DFT results

Compound, Symmetry, System, Method, Remark, Result
Mo3Co2N, "P4132, #213", "neutral molybdenum vacancy, 24-atom supercell", mTASK, -, "near-Fermi-level density of states (DOS, window half-width ≈ 0.4 eV) 0.707 states/eV per atom; electron spin polarization in an energy window around EF -34.90 %; total magnetic moment per cell 14.97 Bohr magnetons; largest local magnetic moment (spin contribution) 2.030 Bohr magnetons"
Pd5Al6, "C2/m, #12", -, PET-MAD-S 1.6 (machine-learned potential), -, K0 137 GPa
MnCoPt2Pd2Ni10, "I4/mmm, #139", -, OFR2, -, net spin moment 0.83 μB per atom
InGaAlTe3, "Cm, #8", -, LDA, doubtful: it includes the strain energy of another functional's geometry, formation energy from the elements -0.30 eV per atom
cubic CaSiO3 perovskite, Pm-3m, "Ce substituting for Ca, 1 in 8", MACE-MPA-0 (machine-learned potential), -, substitution energy 1.01 eV
YAg2In, Fm-3m, "(110) surface, 4.9 Å film", r2SCAN, -, ⟨dNN⟩ 2.920 Å; distance between the top and bottom atomic planes of the slab 3.048 Å; separation of the closest pair of atoms 2.898 Å
CaSc4NiO8, "R3m, #160", "neutral calcium vacancy, 56-atom supercell", HSE06, -, computed maximum gap around the Fermi energy 1.825 eV; total magnetic moment per cell 6 Bohr magnetons; largest local magnetic moment (spin contribution) 1.727 Bohr magnetons
In2Ga3BAs6, Pmm2, "neutral As vacancy (site 2 of 6), 24-atom cell", r2SCAN, -, average nearest-neighbor outward relaxation at the defect site -0.193 Å; largest displacement of a host atom 1.187 Å
hexagonal BaTiO3, P63/mmc, "Se substituting for O (site 1 of 2), 1 in 18", PBEsol, -, substitution energy 4.55 eV
Pd8Al7Ga, "Fd-3m, #227", widely separated impurity pair, HSE06, -, "near-Fermi-level density of states (DOS, window half-width ≈ 0.4 eV) 0.283 states/eV per atom"
Na2Li2CaBi2, R-3m, "(11-20) surface, 4.9 Å film", HSE06, -, E_vac − E_VBM 3.43 eV
CoNi4, "C2/m, #12", -, PBEsol+DMFT, -, maximum dynamically screened moment of a d shell in the paramagnetic state 1.141 Bohr magnetons; instantaneous d-shell moment (maximum over sites) 1.708 Bohr magnetons; mass enhancement factor 2.437